Calculated properties

Compound & Symmetry & System & Theory & Remark & Quadrupole interaction constant eQV_zz/h for zirconium-91 [MHz] \\
\hline
monoclinic O2Zr & P2_1/c & Ti on the Zr site, charge -2, spin 1, about C1 symmetry, nucleus: Zr with 7 O at 1.98 to 2.32 Å, 3.93 Å from the atom with the most spin & DD-PBE0 on HSE06 geometries & not checked against measurements & -33.4 \\